| Compound | Case | Functional | Remark | Result |
|---|---|---|---|---|
| O vacancy with 2 N in place of 2 O beside it near the interface of amorphous Al₂O₃ on amorphous InGaZnO₄ | 0.7 Å into the a-InGaZnO₄ from interface 2 | TASK | one site in one model; a metastable level in HSE06; the glass itself may hold the carrier; includes a wider rearrangement of the stack; an unsure charge correction; the same calculation in HSE06 missed its lab check | Et − Ev (+4/+3), a-InGaZnO₄ 1.52 eV |
| O vacancy with 2 N in place of 2 O beside it near the interface of amorphous SiO₂ on amorphous InGaZnO₄ | 1.3 Å into the a-InGaZnO₄ from interface 1 | TASK | one site in one model; the glass itself may hold the carrier; the defect moves or rebonds away from this site; includes a wider rearrangement of the stack; an unsure charge correction; the same calculation in HSE06 missed its lab check | Et − Ev (+3/+2), a-InGaZnO₄ 0.80 eV |